At the r²SCAN level, CuGeSiP3 (Cm) (-0.75% biaxial strain in the (100) plane) shows an a-axis length of 6.522 Å, a cell length b of 11.13 Å, a unit cell dimension c of 6.411 Å, a density of 3.894 g/cc, an average nearest-neighbor distance ⟨d_NN⟩ of 2.236 Å and a smallest first-neighbour distance of germanium of 2.264 Å.

At the PET-OMAD-S (machine-learned potential) level, In₄SiS₃ (P2/c, monoclinic) shows an arithmetic mean of the Voigt and Reuss shear moduli of 25.04 GPa, a polycrystalline Young's modulus (Hill) of 66.16 GPa, a maximum phonon frequency at Γ (simulation cell) of 286.0 cm^-1, an energy per atom referenced to the I4/mmm atomic arrangement of 10.53 meV per atom, a Poisson's ratio (Hill) of 0.321 and a longitudinal wave speed c_L in a polycrystal of 4.103 km/s.